crystal  symmetry  functional  elastic modulus C44 [GPa]  Voigt-Reuss-Hill Poisson ratio ν_VRH  vL (polycrystal) [km/s]  polycrystalline transverse sound velocity [km/s]  Debye temperature ΘD from the average sound velocity [K]
MgSnAs₂ (magnesium tin arsenide)  P3m1, No. 156  PET-OMAD-S (machine-learned potential)  15.43  0.335  3.891  1.940  214.3